Calculated properties

## aqueous conversion of [Mg(C2H5O7P2)(H2O)4]⁻ (octahedral, singlet, ligand bound by 2 phosphoryl O, protonated at alcohol O and phosphoryl O) to [Mg(C2H5O7P2)(H2O)4]⁻ (octahedral, singlet, ligand bound by 1 alcohol OH and 1 phosphoryl O, protonated at coordinated alcohol O and phosphoryl O), ligand, in any protonation state: 1-hydroxyethane-1,1-diphosphonate
ωB97M-V/SMD//B3LYP-D4 with 12 explicit outer waters and a learned potential's vibrations results
remark: not checked against measurements; unsure by about 10 kJ/mol
standard free energy change ΔG° at 25 °C: 3.0 kJ/mol

## the aqueous conversion of [Ce(C6H4O2)2(OH)(H2O)]²⁻ (roughly trigonal prismatic, doublet, ligand bound by 4 phenolic O) to [Ce(C6H4O2)2(OH)]²⁻ (square pyramidal, doublet, ligand bound by 4 phenolic O), balanced by liquid water; ligand, in any protonation state: catecholate
r2SCAN-D4/SMD//B3LYP-D4 with no outer waters results
remark: not checked against measurements; Ce's f orbital was held fixed, which can move it by several kJ/mol
standard free energy change ΔG° at 25 °C: 4.4 kJ/mol

## aqueous conversion of [Mg(C6H4O2)(OH)(H2O)2]⁻ (trigonal bipyramidal, singlet, ligand bound by 2 phenolic O) to [Mg(C6H4O2)(OH)(H2O)4]⁻ (octahedral, singlet, ligand bound by 1 phenolic O), balanced by liquid water; ligand, in any protonation state: catecholate
PBE0-D3(BJ)/SMD//B3LYP-D4 with no outer waters results
remark: not checked against measurements
standard free energy change ΔG° at 25 °C: 26.3 kJ/mol

## aqueous conversion of [Al(C6H15NO3)(H2O)5]³⁺ (octahedral, singlet, ligand bound by 1 alcohol O, protonated at alcohol O ×2 and amine N) to [Al(C6H16NO3)(OH)(H2O)4]³⁺ (octahedral, singlet, ligand bound by 1 alcohol OH, protonated at alcohol O ×2, amine N and coordinated alcohol O), balanced by liquid water; ligand, in any protonation state: triethanolamine
r2SCAN-D4/SMD//B3LYP-D4 with no outer waters results
remark: not checked against measurements
standard free energy change ΔG° at 25 °C: 7.1 kJ/mol

## aqueous conversion of [Ce(C3H2O4)2(H2O)4]⁻ (square antiprismatic, doublet, ligand bound by 4 carboxyl O) to [Ce(C3H2O4)2(H2O)4]⁻ (capped octahedral, doublet, ligand bound by 3 carboxyl O), ligand, in any protonation state: malonate
PBE0-D3(BJ)/SMD//B3LYP-D4 with no outer waters results
remark: not checked against measurements
standard free energy change ΔG° at 25 °C: 9.8 kJ/mol

## aqueous conversion of [CuF3(H2O)3] (octahedral, triplet) to [CuF3(H2O)2] (square pyramidal, singlet), balanced with H2O(l)
r2SCAN-D4/SMD//B3LYP-D4 with no outer waters results
remark: not checked against measurements
standard free energy change ΔG° at 25 °C: 26.4 kJ/mol

## aqueous conversion of [Ba(C2H5O7P2)(H2O)6]⁻ (tricapped trigonal prismatic, singlet, ligand bound by 3 phosphoryl O, protonated at alcohol O and phosphoryl O) to [Ba(C2H5O7P2)(H2O)6]⁻ (dodecahedral, singlet, ligand bound by 2 phosphoryl O, protonated at alcohol O and phosphoryl O), ligand, in any protonation state: 1-hydroxyethane-1,1-diphosphonate
ωB97M-V/SMD//B3LYP-D4 with 12 explicit outer waters and a learned potential's vibrations results
remark: not checked against measurements; unsure by about 10 kJ/mol
standard free energy change ΔG° at 25 °C: 7.0 kJ/mol

## aqueous conversion of [RuO(SO4)(H2O)4] (octahedral, triplet, ligand bound by 1 sulfuryl O) to [RuO(SO4)(H2O)3] (octahedral, triplet, ligand bound by 2 sulfuryl O), balanced by liquid water; ligand, in any protonation state: sulfate
PBE0-D3(BJ)/SMD//B3LYP-D4 with no outer waters results
remark: not checked against measurements
standard free energy change ΔG° at 25 °C: 10.7 kJ/mol

## aqueous conversion of [Sr(C2O4)(OH)(H2O)5]⁻ (distorted dodecahedral, singlet, ligand bound by 2 carboxyl O) to [Sr(C2O4)(OH)(H2O)4]⁻ (capped trigonal prismatic, singlet, ligand bound by 2 carboxyl O), balanced by liquid water; ligand, in any protonation state: oxalate
PBE0-D3(BJ)/SMD//B3LYP-D4 with no outer waters results
remark: not checked against measurements
standard free energy change ΔG° at 25 °C: -3.7 kJ/mol

## aqueous conversion of [VO(NH3)(OH)(H2O)3]⁺ (distorted octahedral, doublet) to [VO(NH3)(OH)(H2O)2]⁺ (trigonal bipyramidal, doublet), balanced with H2O(l)
PBE0-D3(BJ)/SMD//B3LYP-D4 with no outer waters results
remark: not checked against measurements
standard free energy change ΔG° at 25 °C: -3.5 kJ/mol

## the aqueous conversion of [Cu(C6H15NO3)(H2O)]²⁺ (trigonal bipyramidal, doublet, ligand bound by 3 alcohol OH and 1 amine N, protonated at coordinated alcohol O ×3) to [Cu(C6H15NO3)(H2O)3]²⁺ (octahedral, doublet, ligand bound by 2 alcohol OH and 1 amine N, protonated at alcohol O and coordinated alcohol O ×2), balanced by liquid water; ligand, in any protonation state: triethanolamine
ωB97M-V/SMD//B3LYP-D4 with no outer waters results
remark: not checked against measurements; a structure keeps a stray imaginary mode
standard free energy change ΔG° at 25 °C: 18.8 kJ/mol

## aqueous conversion of [Sn(C3H2O4)(OH)3(H2O)]⁻ (distorted octahedral, singlet, ligand bound by 2 carboxyl O) to [Sn(C3H2O4)(OH)3]⁻ (trigonal bipyramidal, singlet, ligand bound by 2 carboxyl O), balanced by liquid water; ligand, in any protonation state: malonate
LC-ωPBE-D3(BJ)/SMD//B3LYP-D4 with no outer waters results
remark: not checked against measurements
standard free energy change ΔG° at 25 °C: 12.0 kJ/mol